DFT results

The (10-10) surface of Sc4AgZn2Al in R-3m (4.1 Å film) was studied in r2SCAN, where its surface energy per unit area equals 1.50 J/m^2.
Within PBEsol, a neutral C vacancy in TiCrC2 in P63/mmc (32-atom cell, from the pure elements) is found to have a formation energy E<sub>f</sub> of 0.87 eV.
a (101)-oriented intermetallic Ti<sub>3</sub>IrRh<sub>2</sub> surface in P4/mmm (d<sub>slab</sub> = 8.4 Å) was studied in r2SCAN, where its work function φ equals 3.64 eV.
Mn substituting for Al (site 2 of 3) in Ga5Al3N7P in Cm (1 in 6) was studied in r2SCAN (remark: doubtful: the moment doesn't fit the electron count, so bands are partly filled on this k-mesh), where its net spin magnetization integrated over the cell equals 4.406 μB and its largest local spin magnetic moment μ<sub>spin</sub> equals 3.968 μB.
Within HSE06+D3, BPSe4 in P222 is found to have a length of lattice vector a of 5.652 Å, a lattice constant b of 5.657 Å and a length of lattice vector c of 9.647 Å.
Ga substituting for Zn in CdZnSeTe in Pmn21 (1 in 8) was studied in optPBE-vdW (remark: doubtful), where its calculated widest gap in the density of states around E<sub>F</sub> equals 0.325 eV.
Si substituting for Ge in Fe6BGe2 in P-62m (1 in 6) was studied in r2SCAN, where its length of lattice vector a equals 6.263 Å, its length of lattice vector c equals 2.982 Å, its avg. dopant–NN distance (9 neighbors) equals 2.419 Å and its change in cell volume per atom equals -1.004 %.
K<sub>2</sub>CuNbSe<sub>4</sub> (potassium copper niobium selenide) in Fddd was studied in HSE06, where its calculated E<sub>g</sub>^dir equals 2.716 eV.